First-principles data

r2SCAN+rVV10 gives diffusion of the pair of substitutional S and a vacancy on Ni sites along the coincidence interface of NiAl(110) with two sheets of graphene (matched at 9:20 surface cells, rotated by 30°, graphene strained by 0.8% and -1.2%) (remark: the same calculation in r2SCAN missed its lab check; an idealized interface) an energy of the defect at the boundary minus that of the same defect in bulk NiAl of -2.94 eV.

RPBE predicts that diffusion of the Al self-interstitial along the coincidence interface of NiAl(110) with N-terminated wurtzite AlN(000-1) (matched at 8:11 surface cells, rotated by 12.4°, AlN strained by 3.7% and -2.7%) (remark: the same calculation in r2SCAN missed its lab check; an idealized interface; the defect's lowest form includes an antisite, and might come apart) has an energy of the defect at the boundary minus that of the same defect in bulk NiAl of -4.70 eV.